Simulation summary

compound & space group & system & theory & result \\
\hline
SmYV$_{2}$O$_{6}$ & P2$_{1}$/m & - & r2SCAN & crystal density 6.37 g cm⁻³; formation energy with respect to competing phases -2 meV atom⁻¹ \\
Ir2FeGa & Fm-3m & (110) surface & learned potential, on a structure that it relaxed and DFT didn't & MLIP adsorption energy of H (MLIP-relaxed structure, no DFT relaxation) -0.70 eV \\
Sc4Bi2O & I4/mmm & - & r2SCAN & crystal density 6.90 g cm⁻³; formation energy with respect to competing phases 104 meV atom⁻¹; crystal binding energy relative to isolated atoms 4.72 eV/atom; density of states at the Fermi level 0.52 per eV per atom \\
Zn2SnSiAs4 & I-42m & - & HSE06+D3 & cell volume per atom 22.4 Å3/atom \\